Computed values

When a Zn atom (bonded to 4 O; 2.98 Å from the defect) (the higher in coupling of 2 such) at interstitial H (charge -1; as H on metal; nearest metals In at 1.8 Å, Zn at 1.9 Å, Zn at 2.5 Å, Zn at 3.0 Å and Zn at 3.0 Å) in amorphous In-Ga-Zn oxide (In:Ga:Zn = 1:3:6) is calculated with LAK on r2SCAN geometries (remark: such values missed their lab check; a learned potential made the glass; usually not the lowest form at this charge), the ⁶⁷Zn quadrupolar coupling constant C_Q is 12.0 MHz. When a Zn atom (bonded to 5 O; 3.80 Å from the defect) at interstitial H (charge -1; as a hydroxyl; nearest metals Zn at 2.5 Å, Zn at 2.7 Å, Zn at 2.8 Å, Zn at 2.8 Å and Ga at 3.0 Å) in amorphous multicomponent oxide with In, Ga and Zn cations in a mole ratio of 1:1:4 is calculated with r2SCAN meta-GGA (remark: such values missed their lab check; a learned potential made the glass; metals trap two of the electrons, and in HSE06 such forms are almost never as stable as charge +1), the ⁶⁷Zn quadrupolar coupling constant C_Q is 27.0 MHz and the electric field gradient asymmetry parameter is 0.55.